Calculated properties

Compound, Case, Theory, Remark, Thermodynamic threshold energy at 0 K [eV]
the gas-phase dissociative ionization e⁻ + Zr(NMe2)4 → Zr(NMe2)3 + NMe2⁺ (rearranged) + 2 e⁻, -, r²SCAN-D4//ωB97X-D3(BJ), not checked against measurements, 9.50
gas-phase dissociative ionization e⁻ + TiCl3(Me-amd) → TiCl2(Me-amd) + Cl⁺ + 2 e⁻, "Me-amd: N,N'-dimethylacetamidinato", B2GP-PLYP-D3(BJ)//ωB97X-D3(BJ), not checked against measurements, 16.43
the gas-phase dissociative electron attachment e⁻ + LaCl2(OSiMe3) → LaCl2 + OSiMe3⁻, -, PBE0-D3(BJ)//ωB97X-D3(BJ), not checked against measurements, 2.83
gas-phase ion-pair formation e⁻ + MnCp(CO)(NCMe) → MnCp(NCMe)⁻ + CO⁺ + e⁻, NCMe: acetonitrile, PBE0-D3(BJ)//ωB97X-D3(BJ), not checked against measurements; a ground state's spin is unsure, 14.32
gas-phase ion-pair formation e⁻ + Co(CO)2(NO)(SMe2) → Co(CO)2(SMe2)⁺ + NO⁻ + e⁻, -, ωB97M-V//ωB97X-D3(BJ), not checked against measurements; spin-contaminated, 7.44
gas-phase dissociative electron attachment e⁻ + Zr(OMe)3(OSiMe3) → Zr(OMe)2(OSiMe3)⁻ + OCH3, -, ωB97M-V//ωB97X-D3(BJ), not checked against measurements, 4.48
the gas-phase dissociative ionization e⁻ + Cr(CO)5(SMe2) → Cr(CO)5 + Me2S⁺ + 2 e⁻, -, ωB97M-V//ωB97X-D3(BJ), not checked against measurements, 9.89
gas-phase dissociative ionization e⁻ + SiF3(iPr-amd) → SiF2(iPr-amd) + F⁺ + 2 e⁻, "iPr-amd: N,N'-diisopropylacetamidinato", ωB97M-V//ωB97X-D3(BJ), not checked against measurements, 24.40
gas-phase dissociative electron attachment e⁻ + Hf(OMe)4(NMe3) → Hf(OMe)3(NMe3) + OCH3⁻, -, PBE0-D3(BJ)//ωB97X-D3(BJ), not checked against measurements, 3.54
gas-phase dissociative ionization e⁻ + Y(NH2)(NEtMe)2 → Y(NEtMe)2⁺ (rearranged) + NH2 + 2 e⁻, -, ωB97M-V//ωB97X-D3(BJ), not checked against measurements, 9.02
the gas-phase dissociative ionization e⁻ + GeCl2(NMe2)2 → GeCl2(NMe2) + NMe2⁺ (rearranged) + 2 e⁻, -, r²SCAN-D4//ωB97X-D3(BJ), not checked against measurements, 8.60
gas-phase dissociative electron attachment e⁻ + Nb(O)HEt2 → Nb(O)HEt + C2H5⁻, -, r²SCAN-D4//ωB97X-D3(BJ), not checked against measurements, 3.10
gas-phase dissociative electron capture by PdF(CF3COCHCOCF3) yielding CF3COCHCOCF3⁻ and neutral PdF, hfac: hexafluoroacetylacetonato, r²SCAN-D4//ωB97X-D3(BJ), not checked against measurements, -0.74
gas-phase dissociative ionization e⁻ + La(NH2)(NMe2)2 → La(NH2)(NMe2)⁺ + NMe2 + 2 e⁻, -, ωB97M-V//ωB97X-D3(BJ), not checked against measurements, 8.14
gas-phase dissociative ionization e⁻ + CoCp(C4H6) → Co(C4H6) + Cp⁺ + 2 e⁻, ligand: butadiene, ωB97M-V//ωB97X-D3(BJ), not checked against measurements; the double hybrid and the other functionals disagree; a ground state's spin is unsure, 12.17
gas-phase ion-pair formation e⁻ + Sb(NMe2)2 → Sb(NMe2)⁻ + NMe2⁺ (rearranged) + e⁻, -, B2GP-PLYP-D3(BJ)//ωB97X-D3(BJ), not checked against measurements, 6.84
gas-phase dissociative ionization e⁻ + Zr(OMe)4(OMe2) → Zr(OMe)3(OMe2) + OCH3⁺ (rearranged) + 2 e⁻, -, r²SCAN-D4//ωB97X-D3(BJ), not checked against measurements, 12.05
gas-phase ion-pair formation e⁻ + AsMe2(OtBu) → AsMe(OtBu)⁺ + CH3⁻ + e⁻, -, PBE0-D3(BJ)//ωB97X-D3(BJ), not checked against measurements, 9.72
gas-phase ion-pair formation e⁻ + BCl(NMe2)2 → B(NMe2)2⁺ + Cl⁻ + e⁻, -, CCSD(T)//ωB97X-D3(BJ), not checked against measurements, 6.61
gas-phase ion-pair formation e⁻ + GaPhCl2 → GaCl2⁻ + Ph⁺ + e⁻, -, CCSD(T)//ωB97X-D3(BJ), not checked against measurements, 8.92
gas-phase dissociative ionization e⁻ + Ag(Me-amd) → Ag + Me-amd⁺ (rearranged) + 2 e⁻, "Me-amd: N,N'-dimethylacetamidinato", CCSD(T)//ωB97X-D3(BJ), not checked against measurements, 10.26
gas-phase dissociative ionization e⁻ + Zr(NH2)3(NMe2) → Zr(NH2)3 + NMe2⁺ (rearranged) + 2 e⁻, -, r²SCAN-D4//ωB97X-D3(BJ), not checked against measurements, 9.47
gas-phase ion-pair formation e⁻ + MnCp(CO)(SMe2) → MnCp(CO)⁻ + Me2S⁺ + e⁻, -, ωB97M-V//ωB97X-D3(BJ), not checked against measurements; spin-contaminated, 8.73
the gas-phase dissociative ionization e⁻ + MnCp(CO)2(OH2) → MnCp(CO)2⁺ + H2O + 2 e⁻, -, PBE0-D3(BJ)//ωB97X-D3(BJ), not checked against measurements; a ground state's spin is unsure, 7.14
gas-phase dissociative electron attachment e⁻ + Ni(OH)(dmap) → Ni(dmap)⁻ + OH, dmap: 1-dimethylamino-2-propoxo, ωB97M-V//ωB97X-D3(BJ), not checked against measurements; a ground state's spin is unsure, 3.88
gas-phase dissociative ionization e⁻ + BMe2(OtBu) → BMe(OtBu)⁺ + CH3 + 2 e⁻, -, CCSD(T)//ωB97X-D3(BJ), not checked against measurements, 9.52
gas-phase ion-pair formation e⁻ + Fe(allyl)2 → Fe(allyl)⁺ + allyl⁻ + e⁻, -, CCSD(T)//ωB97X-D3(BJ), not checked against measurements; some of this molecule's thresholds have a large triples correction; a ground state's spin is unsure, 9.61
gas-phase dissociative electron attachment e⁻ + GeCl2(NMe2) → GeCl(NMe2)⁻ + Cl, -, CCSD(T)//ωB97X-D3(BJ), not checked against measurements, 1.37
gas-phase ion-pair formation e⁻ + SnCl3(SMe) → SnCl3⁻ + SMe⁺ (rearranged) + e⁻, -, r²SCAN-D4//ωB97X-D3(BJ), not checked against measurements, 6.58
the gas-phase dissociative ionization e⁻ + AsH(OiPr)2 → AsH(OiPr)⁺ + OiPr + 2 e⁻, -, PBE0-D3(BJ)//ωB97X-D3(BJ), not checked against measurements, 10.72
gas-phase dissociative ionization e⁻ + MgCp(SMe) → Mg(SMe)⁺ + Cp + 2 e⁻, -, CCSD(T)//ωB97X-D3(BJ), not checked against measurements, 10.70
gas-phase dissociative ionization e⁻ + Mg(EtCp)(OH) → Mg(OH)⁺ + EtCp + 2 e⁻, -, B2GP-PLYP-D3(BJ)//ωB97X-D3(BJ), not checked against measurements, 10.91